DFT results

[r²SCAN+rVV10] a CuInP2S6-type monolayer of AgLaP2Se6, uniform polarization reversal at fixed lattice, at the transition state (remark: not checked against measurements): Ag-Se distance (Ag with 6 neighbors) = 2.87 Å, La-Se distance (La with 6 neighbors) = 3.03 Å